Calculated properties

According to LDA, zirconium-doped wurtzite Al<sub>0.75</sub>Sc<sub>0.25</sub>N (6.25% of the cation sites) with 2.08% compensating cation vacancies ((0001) film at +1% biaxial strain, one quasi-random Al32Sc12Zr3N48 cell) (remark: the same calculation in r2SCAN+rVV10 missed its lab check) has an electromechanical coupling factor kt² of 30.5 %.
According to GGA-PBEsol, interstitial O at the Σ3 (112)[1-10] symmetric tilt grain boundary in IrAl with the CsCl structure (one solute atom per 0.88 nm²) (remark: not checked against measurements) has a ΔE<sub>seg</sub> for the preferred segregation site, vs an interstitial site in bulk IrAl (<0 = bound) of -1.83 eV.
According to LAK on r2SCAN geometries, an In atom (with a share of the trapped electrons; neighbours O at 2.09, 2.15, 2.38 and 2.54 Å; nearest metal Zn at 2.61 Å; 3.06 Å from the defect) at interstitial H (charge -1; as a hydroxyl; nearest metals In at 2.7 Å, In at 2.7 Å, In at 2.9 Å, In at 3.1 Å and Zn at 3.1 Å) in amorphous In-Zn oxide (In:Zn = 1:1) (remark: such values missed their lab check, which had only other elements; a learned potential made the glass; it may ionize in a larger cell; metals trap two of the electrons, and in HSE06 such forms are almost never as stable as charge +1; includes a lasting rearrangement of the glass) has a ¹¹⁵In NMR quadrupolar coupling parameter C_Q of -398 MHz and an EFG tensor asymmetry of 0.83.
At the transition-state theory on r2SCAN+rVV10 level, the reaction O-H* + Hf(MeCp)2Me(OMe) → O-Hf(MeCp)2(OMe)* + CH4 (Hf(MeCp)2Me(OMe) = methoxo(methyl)bis(methylcyclopentadienyl)hafnium) at a full inhibitor layer of acetylacetone (enol) (bound by Hacac + OH* → C5H7O2* + H2O; 3.3 per nm²) on amorphous HfO<sub>2</sub> surface with an OH density of 6.7 nm⁻² (1.19 nm² cell, gas at 10 Pa) (remark: not checked against measurements; a higher saddle may lie on the way; a spectator ligand has slipped on or left its metal; a surface atom is drawn up, over an unknown barrier; an unconfirmed saddle; one patch of a glass that a learned potential made; with estimated vibrations) shows a log10 A (s⁻¹), reaction from the adsorbed state, 250 °C of 10.1 and a log10 k<sub>fwd</sub> (k<sub>fwd</sub> in s⁻¹, adsorbed reactant) at 250 °C of -16.4.
At the TASK level, Cu_Ga with added H near the a-Al<sub>2</sub>O<sub>3</sub>/a-InGaZnO<sub>4</sub> interface (1.9 Å into the amorphous InGaZnO4 from interface 1) (remark: one site in one model; one charge is only metastable; the glass itself may hold the carrier; the same calculation in HSE06 missed its lab check) shows a (+1/0) charge transition level above the VBM of amorphous InGaZnO<sub>4</sub> of -0.13 eV.
At the r²SCAN level, the superlattice intrinsic stacking fault on (111) in TiAl in P4/mmm (with a shift of 1/6[11-2], under 2% tensile biaxial strain in the plane) (remark: rough) shows an expansion normal to the fault plane of -0.04 Å.
At the scalar-relativistic r2SCAN level, the phosphorus–gold neutral-atom pair in isolation (lowest electronic state found) shows an energy of the HOMO with the atoms 2 Å apart of -5.73 eV.
According to GGA-PBEsol, fluorite-type H<sub>2</sub>Sc (r2SCAN structure) has a ballistic-limit conductance per cross-sectional area, current crossing the (001) plane of 0.546 ×10¹⁵ S/m², a ballistic-limit conductance per cross-sectional area, current crossing the (110) plane of 0.590 ×10¹⁵ S/m² and a ballistic-limit conductance per cross-sectional area, current crossing the (111) plane of 0.624 ×10¹⁵ S/m².
At the r2SCAN-D4//ωB97X-D3(BJ) level, the gas-phase dissociative ionization e⁻ + MnMe(CO)2 → MnMe(CO)⁺ + CO + 2 e⁻ (remark: not checked against measurements) shows a minimum energy thermochemically required for the reaction at 0 K of 7.64 eV.
At the rev-vdW-DF2 level, Al(CH3CH(CH2)CH3)3Cl adsorbed on Al-terminated θ-CuAl2(001) shows a Bader charge on the adsorbate (net) of -0.98 e, an adsorbate-induced work function change, one adsorbate per 1.83 nm² of 0.22 eV and a highest harmonic wavenumber of the adsorbate of 3003 cm^-1.
At the ωB97M-V/C-PCM//B3LYP-D4 level, Si–O bond cleavage in SiF<sub>3</sub>-OSi(OH)<sub>3</sub> (a cluster model of SiO<sub>2</sub>) by H<sub>3</sub>PO<sub>4</sub> in aqueous solution (3 further explicit waters, etchant at 1 mol/L, associative path) (remark: this method missed its lab check) shows a free energy of the H-transfer transition state TS4 relative to the isolated reactants at 25 °C of 42.6 kJ mol⁻¹, a ΔG(INT4) vs. separated reactants (adduct, 25 °C) of 43.4 kJ mol⁻¹, a relative free energy ΔG of the Si–O bond-breaking transition state TS5 at 25 °C (separated reactants taken as zero) of 48.8 kJ mol⁻¹ and a Gibbs energy ΔG of the post-reactive complex relative to the reactants at infinite separation (25 °C) of 16.2 kJ mol⁻¹.
According to ωB97M(2)//PBE0-D3(BJ), the gas-phase reaction Ti(NEtMe)4 → Ti(NHMe)(NEtMe)3 + C2H4 (remark: not checked against measurements) has a molar enthalpy of reaction, Δ_rH_m, at 298 K of 84.1 kJ mol⁻¹.